First-principles data

LDA run on Ga4PAs3 (space group P-4m2), S substituting for P, 1 in 4 (remark: doubtful: it includes the strain energy of another functional's geometry) finished: substitution energy = 0.16 eV
HSE06 run on gamma-GaSe (space group R3m), Mo substituting for Se (site 2 of 2), 1 in 14 (remark: doubtful: it includes the strain energy of another functional's geometry) finished: substitution energy = 5.53 eV
r²SCAN+D3(BJ) run on AlGa₂Ag₃Se₆ (space group I4̄), Sn_Ga (site 2 of 3), 1-in-4 replacement (remark: doubtful: it includes the strain energy of another functional's geometry) finished: substitution energy = 1.54 eV
PBEsol run on Cu₂SrO₃ (space group Cmmm), Li_Cu, 1-in-12 replacement finished: substitution energy = -2.09 eV
PBEsol run on Zn₃Cd₃Se₂Te₄ (space group P3m1), Ga_Cd (site 1 of 3), 1-in-12 replacement finished: substitution energy = 0.63 eV
r2SCAN run on Sn₂Sc₆Si (space group P31m), Nb_Sc (12-fold site), 1-in-18 replacement finished: substitution energy = 0.57 eV
PET-OMat-S (machine-learned potential) run on pyrochlore-type In₂Si₂O₇, Se_In, 1-in-8 replacement finished: substitution energy = 4.56 eV
MACE-MPA-0 (machine-learned potential) run on TiMo3S2Te6 (space group P3m1), Bi substituting for Te (site 1 of 6), 1 in 24 (remark: doubtful: it includes the strain energy of another functional's geometry) finished: substitution energy = 0.84 eV
PBEsol run on D019 WIr3 (space group P63/mmc), Fe substituting for W, 1 in 6 finished: substitution energy = 1.00 eV
r²SCAN+rVV10 run on LiH₂OCl (space group Pmma), Br_Cl, 1-in-8 replacement finished: substitution energy = 0.43 eV
r²SCAN+rVV10+SOC run on Nb₃TaHf₄N₈ (space group Pm), Zr_Hf (site 3 of 4), 1-in-8 replacement (remark: doubtful: it includes the strain energy of another functional's geometry) finished: substitution energy = -0.04 eV
r2SCAN run on MgGeP2 (space group I-42d), Bi substituting for Mg, 1 in 10 finished: substitution energy = 3.42 eV
PBEsol run on SbTaO₄ (space group Pnna), W_Ta, 1-in-8 replacement finished: substitution energy = 3.27 eV
PBEsol run on Al₃InAu₂ (space group P4̄m2), Mg_In, 1-in-4 replacement finished: substitution energy = -0.45 eV
LDA run on In₂AsSb (space group P1), Sn_Sb (site 1 of 2), 1-in-8 replacement (remark: doubtful: it includes the strain energy of another functional's geometry) finished: substitution energy = 0.81 eV
PET-OMat-S (machine-learned potential) run on MoIr3 (space group P63/mmc), Cu substituting for Mo, 1 in 6 finished: substitution energy = 1.55 eV
PBEsol run on Ba2Mg4InGa3 (space group P-4m2), Zn substituting for Mg (site 2 of 3), 1 in 16 finished: substitution energy = 0.05 eV
rVV10 run on Ta2NbMoSe8 (space group P-6m2), In substituting for Nb, 1 in 4 finished: substitution energy = 3.20 eV
r2SCAN run on Hg3Zn2Te5 (space group Cm), V substituting for Zn, 1 in 6 finished: substitution energy = 0.63 eV
LDA run on Ba2MgMoO6 (space group Fm-3m), Cl substituting for O, 1 in 24 (remark: doubtful: it includes the strain energy of another functional's geometry) finished: substitution energy = 3.35 eV
PET-OMat-S (machine-learned potential) run on SnCdCu₂Se₂Te₂ (space group Fmm2), Cl_Te, 1-in-8 replacement finished: substitution energy = -0.73 eV
HSE06 run on Sn₃Pb₅S₄Se₄ (space group Pmm2), Al_Sn (site 3 of 3), 1-in-6 replacement (remark: doubtful: it includes the strain energy of another functional's geometry) finished: substitution energy = 0.14 eV
MACE-MPA-0 (machine-learned potential) run on AlY₃C₃ (space group Pmma), Cd_Al, 1-in-4 replacement finished: substitution energy = 0.62 eV
HSE06 run on zinc blende InP, Ru_In, 1-in-16 replacement (remark: doubtful: it includes the strain energy of another functional's geometry) finished: substitution energy = 1.91 eV